Compound	Space group	Theory	Colour CIELAB (L*)	Colour CIELAB (a*)	Colour CIELAB (b*)	Colour CIELAB (C*)
gold phosphide (AuP2)	C2/c	r2SCAN meta-GGA	69	-3	-8	8
strontium platinum tin silicide (Sr2Pt4Sn3Si)	P-4m2	r2SCAN meta-GGA	83	-2	14	14
Sn3P2Se6	P-3	r²SCAN+rVV10	69	0.00	-2	2
calcium zirconium iridium silicide (CaZrIr4Si4)	P4/mmm	r2SCAN meta-GGA	75	-1	6	6
Ca-Ag-Ga compound Ca2AgGa7	P4mm	r2SCAN meta-GGA	82	2	-2	3
Sr-Au-Zn compound Sr2Au3Zn	Fmmm	r2SCAN meta-GGA	77	-4	0.00	4
LaCuI	P-3m1	r²SCAN+rVV10	51	2	-10	10
Ni-Pt compound Ni3Pt	P4/mmm	r2SCAN meta-GGA	86	1	2	2